Calculated properties

Task: estimate the DFT-PBEsol result for TiNb5C3 [P31m] (remark: doubtful: the cell and its end members may not have kept one structure).
Answer: energy of mixing from Nb2C and Ti2C in the P-3m1 structure -5.237 meV/atom